Calculated properties

* Ag2MgGeS2Se2 in Fmm2, no. 42: DFT-PBEsol bulk modulus 59 GPa
* Ti4PtAg in P4/mmm: AM05 volume 16.2 Å³ per atom